Computed values

Formula, System, Method, Remark, Result
AlH2Cp adsorbed on Al-terminated θ-CuAl2(001), -, RPBE//rev-vdW-DF2, the same calculation in rev-vdW-DF2 missed its lab check, "formation energy (against AlH2Cp(g)) -1.11 eV; formation energy (against Al(s), CH4(g) and H2(g)) 6.05 eV"
adsorbed Zn(C2H5) on Mo(110), -, optB88-vdW//rev-vdW-DF2, the same calculation in rev-vdW-DF2 missed its lab check, "formation energy (against Zn(s), CH4(g) and H2(g)) 0.75 eV"
substitutional N at the O site in low-density amorphous InGaZnO4 (ρ = 5.24 g/cm³), "3-site mean, cations around the defect anion: 2 Ga and 1 Zn, EC − EF = 0, ref. ½N2 and ½O2", HSE06, "a learned potential made the glass; not checked against measurements, and a related check on crystals missed", formation energy (charge -1) 4.14 eV
adsorbed SiH2F on Ir(211), -, RPBE//rev-vdW-DF2, "the same calculation in rev-vdW-DF2 missed its lab check; a pose with a barely broken bond is lower; some starts fell apart, so it may be short-lived", "formation energy (against HF(g), SiH4(g) and H2(g)) -1.91 eV"
adsorbed CCHCHCCHC on Ru(0001), -, optB88-vdW//rev-vdW-DF2, the same calculation in rev-vdW-DF2 missed its lab check, formation energy (against CH4(g) and H2(g)) 5.50 eV
one N atom replacing one O atom in a-In2O3, "mean across sites, EF at CBM, reservoirs ½N2 and ½O2", r²SCAN, "a learned potential made the glass; not checked against measurements, and a related check on crystals missed", formation energy (charge +1) 4.86 eV; formation energy (charge -1) 4.63 eV
adsorbed CHCHCCHO on Cu(111), -, r2SCAN+rVV10//rev-vdW-DF2, the same calculation in rev-vdW-DF2 missed its lab check, "formation energy (against CH4(g), H2O(g) and H2(g)) 6.25 eV"
RhO(CH2CHCHCH2) adsorbed on Rh(111), -, r2SCAN+rVV10//rev-vdW-DF2, the same calculation in rev-vdW-DF2 missed its lab check; the slab's lower magnetic state isn't used, "formation energy (against Rh(s), CH4(g), H2O(g) and H2(g)) 4.46 eV"
Al(CH3CH(CH2)CH3)F adspecies on (110)-oriented RhAl ending in a mixed Al/Rh layer, -, optB88-vdW//rev-vdW-DF2, the same calculation in rev-vdW-DF2 missed its lab check, "formation energy (against Al(s), CH4(g), HF(g) and H2(g)) -0.93 eV"
SiCl2CH3 adsorbed on Si-terminated ZrSi2(021) (axes c < a < b), -, rev-vdW-DF2, this method missed its lab check, "formation energy (against CH4(g), SiH4(g), HCl(g) and H2(g)) -2.64 eV"
adsorbed SiBrCH3 on W(110), -, r2SCAN+rVV10//rev-vdW-DF2, "the same calculation in rev-vdW-DF2 missed its lab check; some starts fell apart, so it may be short-lived", "formation energy (against CH4(g), SiH4(g), HBr(g) and H2(g)) 0.57 eV"
SiBr2N(CH3)2 bound to the silicon-terminated (10-11) face of hexagonal-phase MoSi2, -, RPBE//rev-vdW-DF2, the same calculation in rev-vdW-DF2 missed its lab check, "formation energy (against CH4(g), NH3(g), SiH4(g), HBr(g) and H2(g)) 0.61 eV"